Calculated properties

compound	space group	system	method	remark	result
Al2 As1 Ga1 P2	#156	neutral phosphorus-on-arsenic antisite, 24-atom simulation cell	HSE06@PBE	-	calculated largest spacing between adjacent energy levels near the Fermi level 2.106 eV; calculated HOMO-LUMO gap 2.106 eV
InGa3S4	P3m1	Ge substituting for Ga (site 3 of 3), 8.33% Ge	PBE+D3(BJ)	-	unit cell dimension a 3.673 angstrom; length of lattice vector c 15.56 angstrom; average distance from the dopant site to its 4 nearest neighbors 2.462 angstrom; relative change in volume per atom 0.682 %
manganese selenite (MnSeO₃)	#62	(100) facet, 9.0 Å thick film	DFT (PBEsol)	not the ground state	E_vac − E_CBM 4.5 eV
Hf2 N6 Nb1 Ta1 Zr2	#5	-	revPBE	-	calculated bandgap 0.0 eV
Cd3 Hg2 S3 Se2	#160	(112̄0) facet, 6.4 Å thick film	PET-MAD-S 1.6 (machine-learned potential)	-	surface energy γ 0.4 J/m^2
In6 S1 Se5	#8	-	PET-OMat-S+D3(BJ) (machine-learned potential)	-	min. optical phonon freq. at Γ (imag. as negative) 25.64 1/cm
zirconium(IV) nitride (Zr₃N₄)	#220	neutral nitrogen vacancy, N-rich limit, 28-atom supercell	r2SCAN meta-GGA	doubtful: it includes the strain energy of another functional's geometry	formation enthalpy 4.3 eV
Sn2Ge4Se3Te3	Cm	-	SevenNet-l3i5 (machine-learned potential)	without LO-TO splitting	top zone-centre optical mode 177 1/cm